First-principles data

In on Al's site near the interface of Al2O3 on As-terminated In0.5Ga0.5As(001) (1.3 Å into the amorphous Al2O3 from interface 1, the upper As-terminated (001) face of In0.5Ga0.5As against Al2O3, at a site bonded to 4 O) was studied in TASK (remark: one site in one model; shallow levels aren't counted), where its equilibrium defect charge state across the full band gap of In<sub>0.5</sub>Ga<sub>0.5</sub>As equals 0.00 e.